formula; case; method; remark; thermochemical reaction threshold ΔE(0 K) [eV]
gas-phase reaction e + MgH(NiPr2) → MgH + NiPr2⁺ + 2e with rearrangement of the cation; -; PBE0-D3(BJ)//ωB97X-D3(BJ); not checked against measurements; 7.54
gas-phase dissociative electron attachment e⁻ + ZrCl4(NCMe) → ZrCl3(NCMe)⁻ + Cl; NCMe: acetonitrile; r²SCAN-D4//ωB97X-D3(BJ); not checked against measurements; 1.74
gas-phase dissociative ionization e⁻ + SiF2(NMe2) → SiF2 + NMe2⁺ (rearranged) + 2 e⁻; -; B2GP-PLYP-D3(BJ)//ωB97X-D3(BJ); not checked against measurements; 7.84
WI5⁻ + I dissociation channel of electron attachment to an isolated WI6 molecule; -; CCSD(T)//ωB97X-D3(BJ); "not checked against measurements; a large triples correction; the neutral has a lower form"; -3.14
gas-phase electron-impact dissociative ionization e + PtF5 → PtF4⁺ + F + 2e; -; CCSD(T)//ωB97X-D3(BJ); not checked against measurements; 14.01
gas-phase dissociative ionization e⁻ + Pt(CO)3(py) → Pt(CO)2(py)⁺ + CO + 2 e⁻; py: pyridine; ωB97M-V//ωB97X-D3(BJ); not checked against measurements; 7.53
the gas-phase dissociative electron attachment e⁻ + CoCp(CO)(thf) → Co(CO)(thf) + Cp⁻; thf: tetrahydrofuran; PBE0-D3(BJ)//ωB97X-D3(BJ); "not checked against measurements; a ground state's spin is unsure"; 1.27
gas-phase dissociative ionization e⁻ + AsMe2(OSiMe3) → AsMe(OSiMe3)⁺ + CH3 + 2 e⁻; -; B2GP-PLYP-D3(BJ)//ωB97X-D3(BJ); not checked against measurements; 9.72
gas-phase dissociative ionization e⁻ + TiF2(NMe2)2 → TiF2(NMe2) + NMe2⁺ (rearranged) + 2 e⁻; -; PBE0-D3(BJ)//ωB97X-D3(BJ); not checked against measurements; 8.93
gas-phase ion-pair formation e⁻ + ScH(OiPr)2 → Sc(OiPr)2⁺ + H⁻ + e⁻; -; PBE0-D3(BJ)//ωB97X-D3(BJ); not checked against measurements; 7.85
PH3⁺ + Ru(CO)3 + 2e⁻ fragmentation channel of gas-phase Ru(CO)3(PH3) under electron impact; -; CCSD(T)//ωB97X-D3(BJ); "not checked against measurements; some of this molecule's thresholds have a large triples correction"; 11.41
gas-phase dissociative electron attachment e⁻ + AlMe2(OSiMe3) → AlMe(OSiMe3) + CH3⁻; -; CCSD(T)//ωB97X-D3(BJ); not checked against measurements; 3.49
gas-phase ion-pair formation e⁻ + Sn(dmae)2 → Sn(dmae)⁺ + dmae⁻ + e⁻; dmae: 2-dimethylaminoethoxo; B2GP-PLYP-D3(BJ)//ωB97X-D3(BJ); not checked against measurements; 7.70
the gas-phase dissociative ionization e⁻ + SbH2(NiPr2) → SbH(NiPr2) + H⁺ + 2 e⁻; -; r²SCAN-D4//ωB97X-D3(BJ); not checked against measurements; 16.08
gas-phase dissociative ionization e⁻ + As(NEt2)2(OH) → As(NEt2)2 + OH⁺ + 2 e⁻; -; r²SCAN-D4//ωB97X-D3(BJ); not checked against measurements; 16.47
the gas-phase dissociative electron attachment e⁻ + MnEt(CO)5 → MnEt(CO)4⁻ (rearranged) + CO; -; PBE0-D3(BJ)//ωB97X-D3(BJ); not checked against measurements; -0.54